We ran r²SCAN+U on orthorhombic Ti$_2$VO$_4$ in Fdd2, orthorhombic and found that its volume per atom is 10.6 Å^3/atom. We ran PBEsol+DMFT at 600 K with a fixed double counting, paramagnetic on tetragonal ZrTi$_4$Be$_5$ in P4/mmm, tetragonal and found that its PM-state E$_{gap}$ (DMFT) is 0.0 eV, its correlation-induced mass enhancement calculated with DMFT is 1.16, its DMFT electronic specific heat coefficient per formula unit is 5.4 mJ/(mol K²), its maximum instantaneous local moment along a single axis (DMFT) is 1.71 μB and its largest persistent on-site moment along one axis in the paramagnetic DMFT solution is 0.10 μB.